First-principles data

Ge3Si11C2 in P1, N_C (next to 4 Si), 1/4 substitution / r2SCAN / DOS near E_F (about ±0.4 eV): 0.133 states/eV per atom
Ba2Ni3PdP8 in P-4m2 / r2SCAN / cell volume per atom: 18.1 Å^3/atom
Zn8Se3Te5 in P3m1 / HSE06 / computed max. energy gap near E_F: 1.465 eV / computed HOMO-LUMO gap: 1.465 eV
Pd5CuSe8 in I-4m2, neutral Pd vacancy (6-fold site), 28-atom cell / HSE06 / DOS near E_F (about ±0.4 eV): 0.361 states/eV per atom
intermetallic WMoIr3Co3 in P-6m2 / PBEsol / DOS near E_F (about ±0.4 eV): 0.770 states/eV per atom / spin polarisation in the vicinity of the Fermi level: 3.01 % / maximum local spin moment: 0.511 Bohr magnetons
MgHgS2 in Pmc21 / r2SCAN+rVV10 / computed minimum direct energy gap: 1.591 eV
Nb5Si3 (niobium silicide) in Fmmm, Hf_Nb (4-fold site), 1/20 substitution / r2SCAN / DOS near E_F (about ±0.4 eV): 0.357 states/eV per atom
CaMnFeSi2 in I-4m2 / v2-sregTM / DOS near E_F (about ±0.2 eV): 0.404 states/eV per atom / spin polarisation in the vicinity of the Fermi level: -10.32 % / maximum local spin moment: 2.331 Bohr magnetons
ZrTi6Sn4 in R-3m, neutral Sn vacancy (10-fold site), 33-atom cell, from the pure elements / r2SCAN / E_form: 3.54 eV
Sr2InSbO6 in C2/m, neutral V_Sr, supercell of 30 atoms / r2SCAN / total spin magnetic moment of the cell: 2 Bohr magnetons / maximum local spin moment: 0.352 Bohr magnetons
HfZrAg2 in P4mm / HSE06 / elastic constant C33: 149.0 GPa / elastic constant C44: 74.97 GPa / isotropic Poisson ratio (VRH): 0.296
ScHfTe4 in P2/m, Zr substituting for Hf, 1 in 4 / optB88-vdW (remark: doubtful: it includes the strain energy of another functional's geometry) / substitutional energy: -0.22 eV
intermetallic BaMgAu2Al2 in P-3m1 / HSE06 / DOS near E_F (about ±0.4 eV): 0.353 states/eV per atom
VNb2TaO8 in Imm2 / r2SCAN (remark: not the ground state) / lattice parameter a: 6.708 Å / length of lattice vector b: 6.761 Å / c-axis length: 6.112 Å / ρ_calc: 6.538 g/cm3 / average nearest-neighbour interatomic distance: 1.996 Å / shortest interatomic contact: 1.959 Å
tetragonal SrTiO3 in I4/mcm, Ir substituting for Sr, 1 in 8 / HSE06 / lattice parameter a: 5.498 Å / c-axis length: 7.731 Å / avg. dopant–NN distance (12 neighbors): 2.741 Å / relative change in volume per atom: -1.029 %
KCrS2 (potassium chromium sulfide) in P-3m1, (10-10) surface plane, film 12.4 angstroms in thickness / r2SCAN / γ_surf: 0.49 J/m^2
intermetallic SrIrNiZn(11-20) in R3m, film 4.2 angstroms in thickness / GAM (remark: doubtful: it includes the strain energy of another functional's geometry) / γ_surf: 0.96 J/m^2
Pb5SSe2Te2 in C2/m, neutral V_Te, supercell of 30 atoms / r2SCAN / mean radial displacement of the defect's first coordination shell (positive outward): -0.152 Å / largest displacement magnitude among host-lattice atoms: 0.385 Å
intermetallic CaPtGa in P-6m2, neutral V_Pt, 36-atom host supercell, chemical potentials taken from the elemental phases / PBEsol / E_form: 2.03 eV
Ta4WSe10 (tantalum tungsten selenide) in Cm, freestanding sheet, 1L nanosheet / rVV10 / computed energy gap: 0.00 eV
intermetallic Hf3ZrRh2 in P4/mmm, neutral Zr_Hf (13-fold site), supercell of 24 atoms / vdW-DF3-opt1 / DOS near E_F (about ±0.4 eV): 0.853 states/eV per atom
Mg3SnSTe3 in Cm / optB86b-vdW / strong optical absorption onset E_onset at 10 μm⁻¹: 1.582 eV / 589 nm reflectivity: 39.10 % / index of refraction n for 589 nm light: 3.823 / optical constant k at λ = 589 nm: 1.359 / index of refraction n for 193 nm light: 1.380 / optical constant k at λ = 193 nm: 2.418
Al6AsSb5 in C2 / PBEsol+D3 / hole effective mass (harmonic mean over directions): 0.199 m0
intermetallic HfCoAl(10-10) in P-62m, film 11.8 angstroms in thickness / BLYP / DOS near E_F (about ±0.2 eV): 0.837 states/eV per atom